HfSiO4 [I41/amd], N on O's site next to interstitial H, charge -1, spin 1/2, about C1 symmetry, nucleus: O with 1 Si at 1.61 Å and 2 Hf at 2.18 Å, 2.18 Å from the atom with the most spin; HSE06 hybrid DFT (remark: this charge is never the stable one); ¹⁷O A-tensor eigenvalue of smallest magnitude: 5.06 MHz; oxygen-17 hyperfine interaction tensor eigenvalue with the middle absolute value: 8.96 MHz; principal component of A(¹⁷O) with the largest absolute value: 9.37 MHz; core-polarisation term of the isotropic ¹⁷O HFCC: 0.00 MHz
MoO(OH)(ads) → MoO(ads) + OH(ads) on Mo(110); optB88-vdW//rev-vdW-DF2 (remark: this method puts whole depositions too far uphill); ΔrE for separately adsorbed species: 0.16 eV
CH3I adsorbed on Ni(111); r²SCAN+rVV10//rev-vdW-DF2 (remark: the same calculation in rev-vdW-DF2 missed its lab check on binding energies); harmonic Gibbs free energy of adsorption at 10 Pa and 200 °C: 0.06 eV; harmonic Gibbs free energy of adsorption at 10 Pa and 300 °C: 0.27 eV; harmonic Gibbs free energy of adsorption at 10 Pa and 400 °C: 0.49 eV
amorphous-phase InGaZnO₄, In atom (neighbours O at 2.06, 2.10, 2.18, 2.22 and 2.26 Å; nearest metal Zn at 3.11 Å; 4.61 Å from the defect) at an O vacancy (charge +1; the missing O was bonded to 3 In and 1 Zn; nearest metals Zn at 1.8 Å, In at 2.0 Å, In at 2.3 Å, In at 2.5 Å and Ga at 3.6 Å); HSE06 on r²SCAN geometries (remark: not checked against measurements; a learned potential made the glass; this method's Ga and In couplings were 30 to 70% too small in two measured radicals; the isotropic part lacks core polarization; this form is never the stable one in HSE06); a_iso(¹¹⁵In): 143 MHz; smallest-magnitude eigenvalue of the In-115 hyperfine matrix: 140 MHz; second-strongest principal hyperfine coupling to the indium-115 nucleus: 140 MHz; principal value of A(¹¹⁵In) with the largest magnitude: 149 MHz